Computed values

| formula | case | method | remark | energy of the molecule beside the bond before it reacts (relative to the free gas and the empty glass) [eV] |
|---|---|---|---|---|
| amorphous SiC:H with a hydrogen content of 42 at.% (simulation cell Si₄₀C₄₄H₆₀) | reaction Si-Si + HCl → Si-Cl + H-Si of one molecule with one Si-Si bond, at one 2.49 Å bond picked for a low product, with the attacked Si bonded to 1 H, 2 C and 1 Si, and the leaving Si to 3 C and 1 Si at angles of 98°, 107° and 135° to the bond | PBE0-D3(BJ) on r2SCAN+rVV10 geometries | not checked against measurements; the glass is a bond-switching model | 0.22 |
| SiO₂ (amorphous) | reaction Si-O + H2 → Si-H + H-O of one molecule with one Si-O bond, one site chosen for a low-lying TS, d(Si–O) = 1.65 Å, ∠Si–O–Si = 157°, 4 O on the attacked Si, 2 Si on the leaving O | r2SCAN+rVV10 | not checked against measurements; a learned potential made the glass | 0.08 |
| hydrogenated amorphous SiCN with 39 atomic percent hydrogen (simulated as Si₃₆N₂₂C₂₈H₅₄) | reaction Si-C + HCl → Si-Cl + H-C of one molecule with one Si-C bond, one bond chosen as representative, 1.87 Å long, coordination 1 N + 3 C at the attacked Si and 2 H + 2 Si at the leaving C, angles to the bond at that C 105°, 113°, 117° | rev-vdW-DF2 on r2SCAN+rVV10 geometries | not checked against measurements; the glass is a bond-switching model | -0.35 |
| amorphous TiO2 | reaction Ti-O + H2 → Ti-H + H-O of one molecule with one Ti-O bond, at one 1.87 Å bond picked for a low transition state, with the attacked Ti bonded to 5 O, and the leaving O to 3 Ti at angles of 101° and 124° to the bond | r2SCAN+rVV10 | not checked against measurements; a learned potential made the glass; other bonds change too; the search is unsure in glasses with a metal | 0.69 |
| borosilicate glass with four B to 15 Si (modelled as Si30B8O72) | reaction B-O + H2O → B-OH + H-O of one molecule with one B-O bond, at one 1.36 Å bond picked as typical, with the attacked B bonded to 3 O, and the leaving O to 1 B and 1 Si at an angle of 125° to the bond | r2SCAN on r2SCAN+rVV10 geometries | not checked against measurements; the glass is a bond-switching model | -0.27 |
| amorphous SiBCN with 8% H (modelled as Si28B24N54C8H10) | reaction Si-N + H2 → Si-H + H-N of one molecule with one Si-N bond, at one 1.97 Å bond picked for a low transition state, with the attacked Si bonded to 4 N, and the leaving N to 1 B and 3 Si at angles of 82°, 106° and 126° to the bond | r2SCAN on r2SCAN+rVV10 geometries | not checked against measurements; the glass is a bond-switching model; this glass's gap and easiest reactions may be those of defects | -0.01 |
| fluorosilicate glass (SiOF) with 7% F (modelled as Si36F8O68) | reaction Si-F + HBr → Si-Br + HF of one molecule with one Si-F bond, at one 1.58 Å bond picked as typical, with the attacked Si bonded to F at 1.58, O at 1.60, O at 1.62 and O at 1.62 Å, and the leaving F to 1 Si | r2SCAN on r2SCAN+rVV10 geometries | not checked against measurements; the glass is a bond-switching model | -0.13 |
| Si₃₆O₇₅H₆ model of amorphous SiO₂ with a 1:6 OH-to-Si ratio | reaction Si-O + HF → Si-F + H-O of one molecule with one Si-O bond, one site chosen for a low-lying TS, d(Si–O) = 1.61 Å, ∠Si–O–Si = 130°, 4 O on the attacked Si, 2 Si on the leaving O | rev-vdW-DF2 on r2SCAN+rVV10 geometries | not checked against measurements; the glass is a bond-switching model | -0.42 |
| amorphous SiN:H containing 20 at.% hydrogen (modeled as Si₄₄N₆₂H₂₆) | reaction Si-H + HBr → Si-Br + H2 of one molecule with one Si-H bond, attack at Si bearing 2 H and 2 N, leaving H attached to 1 Si, one 1.48 Å bond chosen as representative | r2SCAN+rVV10 | not checked against measurements; the glass is a bond-switching model | 1.73 |
| amorphous Al3O3N | reaction Al-O + H2O → Al-OH + H-O of one molecule with one Al-O bond, at one 1.74 Å bond picked for a low transition state, with the attacked Al bonded to 3 O and 1 N, and the leaving O to 3 Al at angles of 117° and 126° to the bond | rev-vdW-DF2 on r2SCAN+rVV10 geometries | not checked against measurements; a learned potential made the glass; other bonds change too; the search is unsure in glasses with a metal | -0.27 |
| OSG network (SiCOH) of composition Si₂₇C₁₈O₄₅H₅₄ with 1.5 silicon atoms per CH3 group | reaction Si-CH3 + HF → Si-F + CH4 of one molecule with one Si-CH3 bond, one bond chosen as representative, 1.84 Å long, coordination 3 O + 1 C at the attacked Si and 3 H + 1 Si at the leaving C, angles to the bond at that C 110°, 111°, 111° | rev-vdW-DF2 on r2SCAN+rVV10 geometries | not checked against measurements; the glass is a bond-switching model | -0.41 |
| Si₂₈B₆P₄O₇₅ glass (a borophosphosilicate with Si, B and P in the atomic proportions 14:3:2) | reaction P-O + H2O → P-OH + H-O of one molecule with one P-O bond, attack on the P of one PO4 unit, at a 1.58 Å bond selected for a low-lying product, leaving O shared by 1 P and 1 Si at an angle of 122° | rev-vdW-DF2 on r2SCAN+rVV10 geometries | not checked against measurements; the glass is a bond-switching model | -0.52 |